First-principles data

Task: estimate the PBEsol result for BaAu₃Bi₃ (P6₃/m).
Answer: volume 28 Å³/atom

Q: What does r²SCAN give for Li₂YO₆I (R-3)?
A: The volume is 12 Å³/atom.

Q: What does HSE06+D3(BJ) give for ordered W₀.₅Mo₀.₅S₁.₅Se₀.₅ (P-1)?
A: The calculated widest gap near the Fermi level is 1.159 eV and the calculated gap between filled and empty levels is 1.159 eV.

Q: What does MS2 give for the point defect Pt_W in WAs₂ (C2/m) (with 16.7% platinum)?
A: The density of states within about 0.4 eV of the Fermi level is 0.414 states/eV per atom.

Task: estimate the r²SCAN+rVV10 result for Nb₃N₂ (R-3c).
Answer: density of states within about 0.4 eV of the Fermi level 0.428 states/eV per atom

Task: estimate the PBEsol+SOC result for the point defect Pd_Cu in delafossite CuInO₂ (sublattice concentration 1/7) (remark: doubtful: the moment doesn't fit the electron count, so bands are partly filled on this k-mesh).
Answer: net spin moment of the cell 0.759 μB, largest spin moment on one atom 0.339 μB and largest orbital moment on one atom, in size 0.013 μB

Task: estimate the PBEsol result for the point defect S_N (site 1 of 3) in Ti₄CrC₂N₃ (R3m) (sublattice concentration 1/12).
Answer: density of states within about 0.4 eV of the Fermi level 0.429 states/eV per atom, spin polarisation near the Fermi level 5.21 % and largest spin moment on one atom 2.095 μB

Task: estimate the HISS result for the point defect Hᵢ× in Fr₃As (P6₃/mmc) (24-atom supercell) (remark: doubtful).
Answer: density of states within about 0.4 eV of the Fermi level 0.834 states/eV per atom